DFT results

| compound | space group | method | E_f [eV per atom] |
|---|---|---|---|
| KFe(CN)2 | Cm | r2SCAN | -0.01 |
| TcAl₄ | #8 | r2SCAN | -0.40 |
| Ba₃MnTe₄Br | #140 | PBE | -1.35 |
| HfW₂O₈ | #164 | r²SCANh | -2.66 |
| VCr₄GeB₂ | #140 | r2SCAN | -0.24 |
| Dy₂MgGe₂ | #127 | r2SCAN | -0.89 |
| GdLuCu₂Se₄ | #10 | r²SCAN+rVV10 | -1.39 |
| CsAuF₆ | #148 | r2SCAN | -1.72 |
| NaMgAs | #129 | PBE | -0.64 |
| Ti₃O₄ | #227 | r2SCAN | -2.92 |
| Sr₃TeO₆ | #148 | PBE | -2.29 |
| Co₂WCl₇ | #13 | r²SCAN+U+rVV10 | -1.03 |
| RePSe | #14 | r2SCAN | -0.32 |
| Lu₃TaO₇ | #20 | r²SCANh | -3.69 |
| EuBiO₄ | #15 | r²SCAN+rVV10 | -1.98 |
| BaCaSi | #62 | r2SCAN | -0.54 |